Task: estimate the SevenNet-l3i5 (machine-learned potential) result for Sc2TaNbRu2Fe2 [P4mm] (periodic 1/1 multilayer).
Answer: formation energy per atom -0.36 eV atom⁻¹

Task: estimate the rev-vdW-DF2 result for a sheet of NbSe2 (niobium diselenide).
Answer: formation energy per atom -0.77 eV atom⁻¹

Q: What does GGA-PBE give for CoNiSi2Ge2 [P4/mmm] (2 + 2 superlattice)?
A: The formation energy per atom is -0.28 eV atom⁻¹.

Task: estimate the MACE-MPA-0+D3(BJ) (machine-learned potential) result for KLaHfSnO6 [P4mm] (periodic 1/1 multilayer).
Answer: formation energy per atom -2.97 eV atom⁻¹

Q: What does GGA-PBE give for the Hf-V-Re compound HfVRe [Imma] (remark: doubtful: it includes the strain energy of another functional's geometry)?
A: The formation energy per atom is -0.40 eV atom⁻¹.

Q: What does GGA-PBE give for HfGeSi [F222]?
A: The formation energy per atom is -0.46 eV atom⁻¹.

Q: What does PET-OMAD-S+D3(BJ) (machine-learned potential) give for a sheet of In2SeS?
A: The formation energy per atom is -0.40 eV atom⁻¹.

Task: estimate the GGA-PBE result for magnesium indium silicide (Mg3In3Si2) [Pm].
Answer: formation energy per atom 0.08 eV atom⁻¹

Q: What does LAK give for ZrPdSi2 [Pmn21] (remark: doubtful: it includes the strain energy of another functional's geometry)?
A: The formation energy per atom is -0.49 eV atom⁻¹.

Task: estimate the GGA-PBE result for hafnium zirconium titanium germanide (HfZrTi2Ge4) [Pmm2] (periodic 2/2 multilayer).
Answer: formation energy per atom -0.49 eV atom⁻¹

Task: estimate the SevenNet-l3i5 (machine-learned potential) result for Hg2Zn2TeSSe2 [R3m] (periodic 1/1 multilayer).
Answer: formation energy per atom -0.38 eV atom⁻¹

Task: estimate the PET-OMAD-S+D3(BJ) (machine-learned potential) result for indium aluminum nitride (In2AlN3) [P3m1].
Answer: formation energy per atom -0.46 eV atom⁻¹